Relaxed structures from a DFT study of the aqueous cleavage of the Si-O bond of Si(OH)3-OTi(OH)3 (a cluster model of a silicate of Ti) by HF; 3 further explicit waters

They can include metastable forms and fragments. Learned potentials proposed many of the starting structures.

An intermediate (1 F, 13 H, 10 O, 1 Si and 1 Ti atoms, singlet), relaxed in B3LYP-D4 in a continuum of water:
26
pbc="F F F"
O 0.137 1.234 -0.904
Ti 0.555 -0.608 -0.424
O 0.205 -1.736 -1.821
O 2.256 -0.744 0.226
O -0.649 -1.024 0.722
Si -2.234 -1.865 1.077
O -2.154 -2.748 -0.339
O -2.951 -0.336 1.064
O -1.587 -2.476 2.497
F -3.725 -2.6 1.453
O 3.998 1.137 -0.891
O -2.045 2.028 0.158
O 2.01 2.875 -1.509
H 4.623 1.435 -0.212
H 0.872 -2.191 -2.361
H 2.501 -1.015 1.126
H -1.384 -2.576 -0.91
H -3.903 -0.354 1.238
H -1.913 2.609 0.923
H 3.457 0.441 -0.453
H 0.846 1.939 -1.137
H -0.665 -2.22 2.636
H -2.388 1.17 0.53
H -0.709 1.646 -0.49
H 2.041 3.649 -0.926
H 2.807 2.329 -1.272

An intermediate (1 F, 13 H, 10 O, 1 Si and 1 Ti atoms, singlet), relaxed in B3LYP-D4 in a continuum of water:
26
pbc="F F F"
O 1.07 2.724 -0.72
Ti -0.023 1.438 0.024
O -1.568 1.862 -1.489
O -0.965 2.535 1.194
O 1.055 0.502 1.051
Si 1.608 -1.053 1.624
O 1.938 -1.516 0.029
O 2.776 -0.306 2.564
O 0.057 -1.37 2.229
F 2.135 -2.62 2.18
O 0.455 0.006 -1.535
O -1.916 -0.476 -2.841
O -1.58 -0.128 0.539
H 2.036 2.655 -0.668
H -1.538 2.148 1.873
H -2.371 2.258 -1.114
H 2.231 -2.433 -0.076
H 3.321 -0.93 3.063
H -0.049 -2.254 2.609
H -1.964 -0.496 -3.81
H 0.998 -0.712 -1.112
H -1.846 -0.693 -0.202
H -0.286 -0.403 -2.032
H -1.864 1.096 -2.04
H -2.586 -1.109 -2.536
H -1.126 -0.723 1.195

The products' complex (1 F, 13 H, 10 O, 1 Si and 1 Ti atoms, singlet), relaxed in B3LYP-D4 in a continuum of water:
26
pbc="F F F"
O 1.732 2.311 -1.032
Ti 0.618 0.894 -0.672
O -0.329 -0.676 -1.1
O 2.195 -0.201 -2.065
O 1.443 0.212 0.851
Si -2.477 -0.955 1.825
O -2.539 -1.264 0.233
O -1.988 0.561 2.141
O -1.659 -2.055 2.695
F -3.993 -1.106 2.35
O 0.944 -2.127 2.125
O -0.215 1.504 -2.822
O -0.813 1.806 0.111
H 3.101 0.116 -1.92
H -0.276 -1.155 -1.941
H 2.231 -1.159 -1.912
H -1.724 -1.058 -0.31
H 2.173 2.539 -1.864
H -0.547 0.758 -3.347
H 1.156 -1.271 1.668
H -0.79 2.773 0.189
H -0.674 -2.108 2.534
H 1.51 -2.14 2.912
H 0.434 1.948 -3.391
H -1.581 1.085 1.395
H 2.067 0.767 1.346

The products' complex (1 F, 13 H, 10 O, 1 Si and 1 Ti atoms, singlet), relaxed in B3LYP-D4 in a continuum of water:
26
pbc="F F F"
O -0.896 1.351 -0.849
Ti 0.246 0.012 -0.088
O -0.108 -1.42 -1.311
O 2.072 -1.006 0.532
O -0.696 -0.468 1.199
Si -3.537 -0.998 -0.475
O -3.284 -1.149 1.13
O -2.669 -2.056 -1.352
O -3.397 0.535 -0.995
F -5.077 -1.4 -0.695
O 1.895 0.683 -1.825
O 1.33 1.676 0.862
O 2.895 0.421 2.7
H 1.532 0.703 -2.724
H 0.274 -1.353 -2.2
H 2.764 -1.013 -0.149
H -2.343 -0.932 1.366
H 2.494 -0.644 1.35
H 0.752 2.394 1.165
H 2.222 1.582 -1.667
H -1.679 -1.883 -1.392
H -2.47 0.924 -0.977
H 1.891 1.417 1.631
H -0.574 1.776 -1.66
H 3.823 0.663 2.852
H 2.54 0.184 3.572

The reactants' complex (1 F, 13 H, 10 O, 1 Si and 1 Ti atoms, singlet), relaxed in B3LYP-D4 in a continuum of water:
26
pbc="F F F"
O -1.974 0.395 2.094
Ti -0.529 -0.048 1.088
O -0.438 -1.901 1.199
O 1.511 -0.089 0.376
O -1.182 0.065 -0.595
Si -1.013 0.188 -2.222
O -0.423 -1.218 -2.806
O -0.101 1.491 -2.573
O -2.458 0.351 -2.977
F 1.684 2.148 -0.835
O 0.599 -0.01 2.982
O 0.041 2.044 1.079
O 1.14 -2.474 -0.961
H -2.007 0.591 3.043
H -0.312 -2.336 2.058
H 1.758 0.72 -0.165
H 0.168 -1.742 -2.21
H 0.618 1.769 -1.932
H -2.893 1.216 -2.945
H -0.718 2.643 1.001
H 1.561 -0.065 2.857
H 0.449 0.77 3.541
H 1.675 -0.886 -0.177
H 1.616 -3.311 -1.069
H 0.674 2.266 0.323
H 0.556 -2.576 -0.173
